Simulation summary

With optB88-vdW//rev-vdW-DF2, we obtain for *CH<sub>3</sub>CH(CH<sub>3</sub>)OH → *CH<sub>3</sub>C(CH<sub>3</sub>)OH + *H on CH<sub>2</sub>CHCH<sub>2</sub>*-precovered Rh(111), 3.0 CH<sub>2</sub>CHCH<sub>2</sub>* nm⁻² (1.01 nm² cell) (remark: the same calculation in rev-vdW-DF2 missed its lab check on clean surfaces' barriers) a forward activation barrier from the adsorbed reactant of 1.19 eV and a TS energy vs. gas-phase reactant of 0.39 eV.
Calculations on the dissociation of adsorbed HCO into adsorbed CH and O on Ir(100) with rev-vdW-DF2 (remark: this method missed its lab check) yield a forward activation barrier from the adsorbed reactant of 0.64 eV.
With rev-vdW-DF2, we obtain for the reaction Ru(CH2CHCHCH2)(PhEt)* → Ru(cyclo[C(CHCH3)CHCHCHCHCH])(CH2CHCHCH2)* + H* on Ru(0001) precovered with 3.8 NH per nm² (1.59 nm² cell, PhEt: ethylbenzene) (remark: this method missed its lab check on clean surfaces' barriers; a bond is so stretched that an adsorbate may be little more than its pieces) a forward activation barrier from the adsorbed reactant of 0.35 eV.
With rev-vdW-DF2, we obtain for the reaction Cu(hfac)(cod)* → Cu(cyclo[CH2CH2CHCHCH2CHCHCH])(hfac)* + H* on Al-terminated θ-CuAl2(001) precovered with 21.9 Cu per nm² (1.83 nm² cell, cod: 1,5-cyclooctadiene, hfac: hexafluoroacetylacetonate) (remark: this method missed its lab check on clean surfaces' barriers; the surface itself rearranges; the layer rearranges into a lower form than its reference; an adsorbed state may be short-lived; it may split as it lands; the barrier may be far too high, as the path may not begin at the reactant's lowest pose; counts from the reactant's rearranged layer; the top may be too high, as its layer is in a higher form than the reactant's; the layer is metastable) a forward activation barrier from the adsorbed reactant of 1.05 eV.
Calculations on Ni(iPr-amd)2* → Ni(CH<sub>3</sub>CH(CH<sub>3</sub>)NC(CH<sub>3</sub>)NC(CH<sub>3</sub>)CH<sub>3</sub>)(iPr-amd)* + H* on Al/Ni-terminated NiAl(110) at a C<sub>2</sub>H<sub>5</sub> precoverage of 4.9 nm⁻² (1.64 nm² cell, iPr-amd: N,N'-diisopropylacetamidinate) with rev-vdW-DF2 (remark: this method missed its lab check on clean surfaces' barriers; the barrier may be too high, as the path starts above the reactants' lowest state) yield a forward activation barrier from the adsorbed reactant of 1.65 eV and a TS energy vs. gas-phase reactant of 0.72 eV.
With RPBE//rev-vdW-DF2, we obtain for MoOF<sub>4</sub>(ads) → MoOF<sub>3</sub>(ads) + F(ads) on Mo(110) at a Zn precoverage of 14.3 nm⁻² (1.12 nm² cell) (remark: DFT didn't follow the whole path) a forward activation barrier from the adsorbed reactant of 0.64 eV and a TS energy vs. gas-phase reactant of 0.33 eV.
Calculations on the elementary reaction cyclo[CH(SiH)CHCHCHCH]_ads → cyclo[CH(Si)CHCHCHCH]_ads + H_ads over Si/Ti-terminated C54-type TiSi<sub>2</sub>(131) (axis setting a < b < c) with r2SCAN+rVV10//rev-vdW-DF2 (remark: the same calculation in rev-vdW-DF2 missed its lab check) yield a forward activation barrier from the adsorbed reactant of 0.36 eV.
Calculations on the elementary reaction AlH2(Cp)* → AlH<sub>2</sub>* + (Cp)* at the Al/Ru-terminated (110) face of RuAl with optB88-vdW//rev-vdW-DF2 (remark: the same calculation in rev-vdW-DF2 missed its lab check; an adsorbate's ring lies on the surface, and has nearly left its metal; only an estimate, as no saddle converged; further bonds break past the saddle) yield a forward activation barrier from the adsorbed reactant of 0.79 eV.
Calculations on the surface reaction CH<sub>3</sub>CH(CH<sub>3</sub>)NC(CH)NCH(CH<sub>3</sub>)CH<sub>3</sub>_ads → CH<sub>3</sub>CH(CH<sub>3</sub>)NC(C)NCH(CH<sub>3</sub>)CH<sub>3</sub>_ads + H_ads on CoSi<sub>2</sub>(110), Co/Si termination with r2SCAN+rVV10//rev-vdW-DF2 (remark: the same calculation in rev-vdW-DF2 missed its lab check) yield a forward activation barrier from the adsorbed reactant of 0.43 eV.